Simulation summary

- acetylacetone (enol) adsorbed on Ru(0001), with a quarter layer of O in hcp hollows (2×2), coverage 0.99 per nm², intact: vdW-DF2 shortest bond from adsorbate O to surface Ru 2.28 Å
- an extra Na atom in fluorosilicate glass (SiOF) with 7% F, Fermi level at mid-gap: HSE06 on r²SCAN geometries (remark: not checked against measurements; the glass is a bond-switching model) equilibrium charge state 1 e
- gas-phase conversion of Al(CH3)3 to Al(NH2NH)(CH3)2 via protonolysis by N2H4 with release of CH4: r²SCAN-D4//ωB97X-D3(BJ) (remark: the same calculation in ωB97M-V missed its lab check on activation energies) ΔH‡(298 K) relative to separated reactants on the singlet surface -5.8 kJ mol⁻¹
- H/O/TiN(111) with a full O layer on the next-layer N sites and an H:O ratio of 1:3, H sitting on O, reaction O-H* + RuCpEt(CO)2 → O-RuEt(CO)2* + CpH (RuCpEt(CO)2 = dicarbonyl(cyclopentadienyl)(ethyl)ruthenium), 0.93 nm² cell: r²SCAN+rVV10 (remark: not checked against measurements) reaction energy from the separated reactants to the separated products -0.05 eV
- amorphous InGaZnO4, O atom (bonded to 1 Ga and 2 Zn; 3.16 Å from the defect) at an O vacancy (charge 0; the missing O was bonded to 1 Ga and 3 Zn; nearest metals Ga at 1.5 Å, Zn at 1.5 Å, Zn at 2.6 Å, Zn at 2.7 Å and Ga at 3.6 Å): r²SCAN (remark: such values missed their lab check; a learned potential made the glass) C_Q(¹⁷O) 4.93 MHz, electric field gradient asymmetry parameter 0.42
- gaseous MoO(acac), name: (acetylacetonato)oxomolybdenum: binary-encounter-Bethe (BEB) theory on Hartree-Fock orbitals with an ωB97M-V threshold (remark: not checked against measurements; Hartree-Fock's electronic state may differ from DFT's; a ground state's spin is unsure) Maxwellian-averaged ionization rate coefficient at an electron temperature of 2 eV 8.7e-16 m³/s, Maxwellian-averaged ionization rate coefficient at an electron temperature of 3 eV 4.9e-15 m³/s, Maxwellian-averaged ionization rate coefficient at an electron temperature of 5 eV 2.6e-14 m³/s, Maxwellian-averaged ionization rate coefficient at an electron temperature of 10 eV 1.3e-13 m³/s
- gaseous SiF3(OiPr), name: trifluoro(isopropoxy)silane: B2GP-PLYP-D3(BJ)//ωB97X-D3(BJ) (remark: not checked against measurements; the ion is at best metastable) vertical photodetachment energy of the anion 1.89 eV
- abstraction SiH2Cl2(g) + O(g) → SiHCl2(g) + OH(g): transition-state theory with Eckart tunneling on r²SCAN-D4//ωB97X-D3(BJ) decadic logarithm of the reaction rate constant in cm³ per molecule per second at 100 °C in the high-pressure limit -9.2, decadic logarithm of the reaction rate constant in cm³ per molecule per second at 200 °C in the high-pressure limit -9.3, decadic logarithm of the reaction rate constant in cm³ per molecule per second at 300 °C in the high-pressure limit -9.4, decadic logarithm of the reaction rate constant in cm³ per molecule per second at 400 °C in the high-pressure limit -9.5
- hydroxylated monoclinic ZrO2(-111), with 4.5 bridging OH per nm², reaction C4H10O3P* + H2O → BuPO3H2 + OH* at a full inhibitor layer of butylphosphonic acid (bound by BuPO3H2 + OH* → PC4H10O3* + H2O; 4.5 per nm²), 1.33 nm² cell: r²SCAN+rVV10 (remark: the reference surface relaxed to a lower form) ZPE(TS) − ZPE(separated reactants) 0.00 eV
- aqueous cleavage of the Si-O bond of Si(OH)-O at a corner of the cube Si8O12, whose other corners bear H (a cluster model of SiO2) by water, 3 further explicit waters, in pure water, associative path: PBE0-D3(BJ)/SMD//B3LYP-D4 (remark: this method missed its lab check) Gibbs energy of activation at 25 °C taken as the largest increase from the reactants or any preceding minimum 97.4 kJ mol⁻¹, log10(k_Eyring/s⁻¹) per bond at 25 °C in pure water -4.3
- O⁻ production by DEA to gas-phase MoO2(OH) with MoO(OH) as the neutral fragment: r²SCAN-D4//ωB97X-D3(BJ) (remark: not checked against measurements) thermochemical reaction threshold ΔE(0 K) 5.04 eV
- GaN (wurtzite), La content 8.33% of cation sites, (0001) film at +2% biaxial strain, one quasi-random Ga44La4N48 cell, uniform polarization reversal through the layered hexagonal structure: LDA (remark: the same calculation in r2SCAN+rVV10 missed its lab check; real films switch at far lower fields) E_c,int from the path's maximum slope, forward direction 35.8 MV/cm, intrinsic E_c from the steepest slope of the path (backward) 35.5 MV/cm
- a-In–Ga–Zn–O with cation ratio In:Ga:Zn = 1:2:1, Ga atom (bonded to 5 O; to 6 O without the defect; 3.99 Å from the defect) at an O vacancy holding one H (charge +1; as H on metal; the missing O was bonded to 3 Ga; nearest metals Ga at 1.9 Å, Ga at 2.3 Å, Ga at 2.3 Å, Zn at 2.5 Å and Ga at 3.4 Å): r²SCAN (remark: such values missed their lab check; a learned potential made the glass) C_Q(⁷¹Ga) 21.3 MHz, electric field gradient asymmetry parameter 0.66
- electron-induced heterolytic dissociation Co(CO)(NO)(OH2) → Co(CO)(NO)⁻ + H2O⁺ in the gas phase: CCSD(T)//ωB97X-D3(BJ) (remark: not checked against measurements; some of this molecule's thresholds have a large triples correction) thermochemical reaction threshold ΔE(0 K) 11.97 eV
- 4H-SiC (space group P63mc), Cu on Si's site, 4H polytype, hexagonal (h) Si site, neutral, 3 unpaired electrons, 1e20 defects/cm³: r²SCAN + T-matrix and Boltzmann transport (remark: this method missed its lab check; leaves out scattering by the defect's spin or reorientation) κ_L (⊥ c, 300 K) 205 W/mK, lattice thermal conductivity along the c axis at 300 K 180 W/mK
- bare WC(0001), ending in W, reaction SiMe3(NMe2) → C5H14NSi* + H* (by C-H scission; SiMe3(NMe2) = (dimethylamino)trimethylsilane), 0.88 nm² cell, gas at 10 Pa: transition-state theory on optB88-vdW//r²SCAN+rVV10 (remark: r2SCAN+rVV10 missed its lab check on sticking probabilities; a lower, reacted state exists) lg(r_net / s⁻¹) per site, competing pathways excluded, T = 150 °C 4.4, lg(r_net / s⁻¹) per site, competing pathways excluded, T = 250 °C 4.3, lg(r_net / s⁻¹) per site, competing pathways excluded, T = 350 °C 3.7, lg(r_net / s⁻¹) per site, competing pathways excluded, T = 450 °C 2.9
- heavily niobium-doped SnO2 (P42/mnm) with 2.08% tin-site substitution (5.7×10²⁰ cm⁻³), periodic array of neutral dopants, at the undoped r2SCAN lattice, no spin-orbit coupling: r²SCAN (remark: not checked against measurements; dopant states pin the Fermi level, so the carrier count is an estimate) VBM shift upon doping, with host-core alignment -0.019 eV, valence-band-edge spectral weight after doping 98 %, projection of the VBM state onto Nb 0.0 %, ΔE_C on doping (host-core aligned) 0.046 eV, band-unfolding weight of the CBM state 97 %, Nb share of the CB edge 0.5 %
- gas-phase release of a singly charged hydrogen cation from ZrH3⁺ to form ZrH2: ωB97M-V//ωB97X-D3(BJ) (remark: not checked against measurements) fragmentation energy at 0 K 9.17 eV
- atomic I adsorbed on Rh(111) precovered with 6.0 I per nm², 1.01 nm² cell: rev-vdW-DF2 total net Bader charge summed over the adsorbate atoms -0.23 e, ΔΦ (after minus before adsorption) 0.14 eV, ω_max of the adsorbate (harmonic) 112 cm^-1
- rutile TiO2 (space group P42/mnm), interstitial Mg: HSE (remark: a lower state may be missing; a further charge may be stable; this method missed its lab check) highest stable charge q 2 e, lowest stable defect charge state 0.00 e
- BeO (space group P6_3mc), slip by 1/3[1-100] on (0001), in the glide set, under 2% tensile biaxial strain in the plane: LDA on r²SCAN geometries (remark: not checked against measurements) unstable stacking fault energy γ_usf with relaxation only normal to the slip plane 1610 mJ/m², generalized stacking fault energy (GSFE) at the end of the slip path, relaxed only normal to the fault plane 90.9 mJ/m²
- bare W(110), dichlorodimethylsilane adsorbed, 1.13 nm² cell, gas at 10 Pa: transition-state theory on r²SCAN+rVV10 lg θ_eq for molecular adsorption at 250 °C, with no reactions considered -4.8
- CH3NH2* on Al-terminated Al3Ta(110): r²SCAN+rVV10//rev-vdW-DF2 (remark: the same calculation in rev-vdW-DF2 missed its lab check on binding energies) harmonic Gibbs free energy of adsorption at 10 Pa and 200 °C 0.06 eV, harmonic Gibbs free energy of adsorption at 10 Pa and 300 °C 0.30 eV, harmonic Gibbs free energy of adsorption at 10 Pa and 400 °C 0.54 eV
- gas-phase dissociative electron attachment e⁻ + SiMe3Cl → SiMe2Cl + CH3⁻: ωB97M-V//ωB97X-D3(BJ) (remark: not checked against measurements) thermochemical reaction threshold ΔE(0 K) 3.98 eV